Computed values

the aqueous cleavage of the Si-O bond of Si(OH)3-OH by H3PO4, 6 further explicit waters, etchant at 1 mol/L, associative path
functional: r2SCAN-D4/SMD//B3LYP-D4
remark: this method missed its lab check
free energy of the pre-reaction complex with respect to the isolated reactants at 25 °C: 13.3 kJ mol⁻¹
ΔG of TS1 for Si-O bond formation at 25 °C with respect to the separate reactants: 58.9 kJ mol⁻¹
relative Gibbs energy of intermediate 1 (adduct, 25 °C, separated reactants = 0): 49.1 kJ mol⁻¹
free energy of the hydrogen-transfer transition state TS2 with respect to the isolated reactants at 25 °C: 53.6 kJ mol⁻¹
ΔG of the second intermediate vs. separated reactants (adduct, 25 °C): 50.0 kJ mol⁻¹
Gibbs free energy of TS3 (Si-O bond cleavage) relative to the separated reactants at 25 °C: 58.3 kJ mol⁻¹

Si0.5Ge0.5(100)-(2×1), with one H on each dimer atom, reaction Si-H* + SiCl4 → Si-SiCl3* + HCl (ligand exchange on a hydrogen-ended surface), 1.22 nm² cell
functional: RPBE//r2SCAN+rVV10
remark: not checked against measurements; one random arrangement of the alloy
E_ads of the unreacted molecule (negative = bound): 0.26 eV
energy of the separated products relative to the separated reactants: 0.80 eV
reaction energy to the adsorbed product state, referenced to the separated reactants, before desorption: 0.84 eV
energy required to desorb the gaseous product: -0.04 eV

Ru(0001), with a quarter layer of O in hcp hollows (2×2), recoil ejection of O from the surface, O recoil at polar 50° from the outward normal, random open azimuth, O outermost with 3 bonds to surface Ru atoms, 1.01 nm² slab cell, 0 K
functional: RPBE on r2SCAN geometries
remark: the same calculation in r2SCAN missed its lab check on differences between elements' cohesive energies
rigid dissociation energy for loss of neutral O (no atoms relaxed): 5.53 eV

NbB2 [#191], O interstitial defect, lowest-energy site, O coordinated by 2 B, O from H2O with H2 released
functional: r2SCAN+rVV10 on rescaled r2SCAN geometries
remark: not checked against measurements; the real crystal is probably full of vacancies, unlike this ideal one
E_sol (no ZPE): 4.08 eV
energy of solution corrected for zero-point vibrations using r2SCAN frequencies: 3.91 eV

hydroxylated α-Al2O3(0001) slab bearing 15.3 bridging OH per square nanometer of surface, band of the O-H stretch of hydrogen-bonded OH bonded to two Al and Ru (the lower in wavenumber of 2 such; one mode per cell) at the reacting site after the step O-H* + RuCp2 → O-Ru(C5H5)* + CpH, cell covering 1.4 square nanometres
functional: r2SCAN+rVV10
remark: such values missed their lab check in r2SCAN+rVV10; the product may have lower forms; rough for a hydrogen-bonded group
ν_anh (Morse estimate): 3294 cm-1

BH2 adsorbed on the Ir(211) surface precovered with 12.8 × 10^14 F atoms/cm², 1.09 nm² of surface per periodic cell
functional: RPBE//rev-vdW-DF2
remark: the same calculation in rev-vdW-DF2 missed its lab check on clean surfaces; a bond is so stretched that an adsorbate may be little more than its pieces; the layer rearranges into a higher form than its reference, and a lower one may exist
formation energy referenced to gas-phase BH3 and H2: -0.95 eV

gaseous ReO2F2, name: difluorodioxorhenium
functional: binary-encounter-Bethe (BEB) theory on G0W0 levels//ωB97X-D3(BJ)
remark: not checked against measurements
σ_max (total electron-impact ionization): 9.45 Å²
incident electron energy at maximum ionization cross section: 105 eV

the reaction AlCl3* → AlCl2* + Cl* on Al/Ir-terminated IrAl(110) precovered with 15.6 Ir per nm², 1.02 nm² cell
functional: optB88-vdW//rev-vdW-DF2
remark: the same calculation in rev-vdW-DF2 missed its lab check on clean surfaces' barriers; an adsorbed state may be short-lived
barrier height from the adsorbed reactant to the transition state: 0.22 eV

ordered Hf0.5Zr0.5O2 [#7], complex formed by F replacing O and F replacing O, polar orthorhombic phase, Hf and Zr in alternate (001) planes, charge +1, spin 1/2, on the O site with 1 Hf and 2 Zr at a mean 2.11 Å and the O site with 2 Hf and 1 Zr at a mean 2.11 Å, about C1 symmetry, nucleus: Zr with 7 O at 2.06 to 2.26 Å, 3.42 Å from the atom with the most spin
functional: HSE
remark: not checked against measurements; this charge is never the stable one
⁹¹Zr quadrupole coupling constant CQ: -21.2 MHz
asymmetry parameter η: 0.53

reaction Al(iPr-amd)(CH3)* → Al(CH3)* + iPr-amd* on Co(0001), iPr-amd: N,N'-diisopropylacetamidinate
functional: harmonic transition-state theory on optB88-vdW//rev-vdW-DF2
remark: the same calculation in rev-vdW-DF2 missed its lab check on barriers
log10(kf/s⁻¹) at 200 °C: 6.4
log10(kf/s⁻¹) at 300 °C: 7.4
log10(kf/s⁻¹) at 400 °C: 8.1
log₁₀(k_−1/s⁻¹), reverse step, per site with θ = 1 for each reacting adsorbate, T = 300 °C: 9.2

hexagonal GaN, complex formed by Li replacing Ga and As replacing N, q = -2
functional: r²SCAN
⟨q_Bader⟩ over 3 N atoms at 2.4 Å from the defect centre: -1.65 e
Bader charge on a single Ga atom at 2.9 Å from the defect centre: 1.34 e
⟨q_Bader⟩ over 2 Ga atoms at 3.0 Å from the defect centre: 1.34 e
⟨q_Bader⟩ over 4 Ga atoms at 3.2 Å from the defect centre: 1.61 e
⟨q_Bader⟩ over 3 Ga atoms at 3.6 Å from the defect centre: 1.60 e
Bader charge on a single N atom at 3.7 Å from the defect centre: -1.63 e

a-Si2N2O terminated by NH2 (1.7 nm⁻²), OH (3.4 nm⁻²) and NH (3.4 nm⁻²), Hf atom (bonded to 4 N, and to O of the surface) of intact adsorbed Hf(NMe2)4, surface concentration Γ = 0.85 nm⁻²
functional: HSE06 ΔSCF on r2SCAN+rVV10 geometries
remark: not checked against measurements; one small patch, and a learned potential made the glass; the surface is metastable, as it has a lower form; less sure for a transition metal in a compound
XPS chemical shift of Hf 4f7/2 with respect to Hf bonded to 4 N in TDMAHf vapor: 0.09 eV

WSi2 [#139], suspended (110)-oriented film, 1.14 nm in thickness,, 5 atomic layers thick, top surface covered by an ordered nitrogen overlayer at 5.6 atoms nm⁻², T = 300 K, current ∥ [1-1-1]
functional: PBEsol + non-self-consistent spin-orbit coupling on rescaled r2SCAN geometries
remark: not checked against measurements
ballistic conductance per unit width for a Fermi level shift of -0.2 eV: 6.91 G₀/nm
ballistic conductance per unit width for a Fermi level shift of -0.1 eV: 6.22 G₀/nm
ballistic conductance per unit width for a Fermi level shift of +0.1 eV: 6.16 G₀/nm
ballistic conductance per unit width for a Fermi level shift of +0.2 eV: 4.75 G₀/nm

monoclinic HfO2, complex formed by a missing O atom and Lu replacing Hf, O site surrounded by 3 Hf atoms averaging 2.08 Å away, m_tot(q = +1) = 0 μB, m_tot(q = 0) = 1 μB, q = 0 not in its ground-state configuration
functional: HSE
configuration-coordinate difference ΔQ between the q = +1 and q = 0 equilibrium geometries: 3.68 amu^½ Å
maximum ionic displacement between the +1 and 0 charge states: 0.27 Å

amorphous SiO2 with 4.1 OH per nm², C atom (in a molecule with no bond to the surface; bonded to H and 2 C; one of 3 alike) of intact adsorbed pyridine, coverage 0.69 per nm²
functional: r2SCAN ΔSCF on r2SCAN+rVV10 geometries
remark: not checked against measurements; one small patch, and a learned potential made the glass; the surface is metastable, as it has a lower form
core-level C 1s binding-energy shift relative to C bonded to H and 2 C in gaseous pyridine, a mean over 3 such atoms: -0.24 eV
initial-state part of the C 1s shift (relative to C bonded to H and 2 C in gaseous pyridine, a mean over 3 such atoms): 0.45 eV
final-state (screening) part of the C 1s shift (relative to C bonded to H and 2 C in gaseous pyridine, a mean over 3 such atoms): -0.69 eV

w-AlN, complex formed by Zn replacing Al and Li replacing Al, charge -1, spin 1, about Cs symmetry, nucleus: N with 3 Al at 1.90 to 1.91 Å and 1 Li at 2.23 Å, with the most spin
functional: r2SCAN on HSE06 geometries
¹⁴N quadrupole coupling constant e²qQ/h: 5.21 MHz
net spin within the atom's Voronoi cell: 0.709 electrons

aqueous reaction [Fe(H2O)6]2+ + C10H12N2O84- ⇄ [Fe(C10H12N2O8)]2- + 6 H2O, ligand, in any protonation state: ethylenediaminetetraacetate
functional: ωB97M-V/C-PCM//B3LYP-D4 with no outer waters
remark: the same calculation in ωB97M-V/SMD missed its lab check
log K for binding at 25 °C: 55.6

Sr,Nb-codoped polar orthorhombic HfO2 (Pca2₁) with 3.12% Sr and 6.25% Nb on the cation sites, cell and ions relaxed to zero stress, single Hf29Nb2SrO64 SQS cell, single-domain state, 1 along the long axis, 3 along P measured from the fluorite phase
functional: r2SCAN+rVV10
remark: not checked against measurements
stress-form piezoelectric constant (e33): -1.42 C/m²
stress-form piezoelectric constant (e31): -1.77 C/m²
stress-form piezoelectric constant (e32): -1.51 C/m²
stress-form piezoelectric constant (e15): -0.22 C/m²
stress-form piezoelectric constant (e24): 0.72 C/m²

cubic BN (F-43m) with Zn on 3.12% of the B sites (2.7×10²¹ cm⁻³), periodic array of neutral dopants, at the undoped r2SCAN lattice, no spin-orbit coupling
functional: LAK on r2SCAN geometries
remark: not checked against measurements; its carriers are neither clearly free nor bound; the valence band edge is ill-defined
shift due to doping of the lowest-energy minority-spin level arising from the splitting of the valence band maximum (VBM): -0.585 eV
spectral weight of the lowest VBM-derived level (minority spin): 43 %
minority-spin VB edge shift (doped − undoped), second-lowest split level: 0.559 eV
host VBM character of the second-lowest VBM-derived minority-spin level: 52 %

loss of CH3 from adsorbed Ta(CH3)3Cl, giving Ta(CH3)2Cl* and CH3*, on Al-terminated Al3Ta(110) already carrying 2.9 C2H5 per nm², 1.4 nm² of surface per periodic cell
functional: r2SCAN+rVV10//rev-vdW-DF2
remark: this method puts whole depositions too far uphill
surface reaction energy ΔE, each adsorbate in its own cell: 0.05 eV

Si(110) covered with hydrogen except at the reacting site, band of the bend of SiH bonded to Ge and two Si (2 modes per cell) beside the reacting site before the step SiH2Cl2(g) → SiH2Cl* + Cl* (at two bonded surface atoms (bare Ge and bare Ge)), cell covering 1.3 square nanometres
functional: rev-vdW-DF2
harmonic band position averaged over modes with intensities as weights: 590 cm-1

ZrI adsorbed on Al-terminated D023-ZrAl3(110)
functional: optB88-vdW//rev-vdW-DF2
remark: the same calculation in rev-vdW-DF2 missed its lab check
energy of formation from Zr(s), HI(g) and H2(g): -2.13 eV

bare Cu(111), C atom (in CH3; bonded to 3 H, and to 3 Cu of the surface; one of 2 alike) of the adsorbed product of the step AlMe2* → AlMe* + Me* (earlier: AlMe3 monomer dissociates at its bond to Me), coverage 1.14 per nm²
functional: RPBE ΔSCF on r2SCAN+rVV10 geometries
remark: its lab check passed, but had no case like this; the product may have lower forms
binding energy of the C 1s photoemission line (zero at the Fermi level, calibrated using one measured line): 283.79 eV

a-InGaZnO4 (cooling rate 3 K/ps), In atom (neighbours O at 2.09, 2.19, 2.20 and 2.34 Å; H at 2.02 Å; nearest metal Ga at 3.07 Å; 2.02 Å from the defect) with the most spin in its sphere at an O vacancy with one H 4.1 Å away (charge 0; as H on metal; the missing O was bonded to 1 In, 1 Ga and 1 Zn; the metals nearest to the vacant site are In at 2.2 Å, Zn at 2.3 Å, In at 2.5 Å, Zn at 2.5 Å and Zn at 3.2 Å)
functional: r²SCAN
remark: a learned potential made the glass; the structure isn't a minimum in HSE06; it may ionize in a larger cell; this form is never the stable one in HSE06
spin-up minus spin-down s-electron count in the atomic PAW sphere: 0.072 electrons
l = 1 projected spin population in the atom's PAW augmentation sphere: 0.048 electrons
d contribution to the atomic spin moment inside the PAW sphere: 0.005 electrons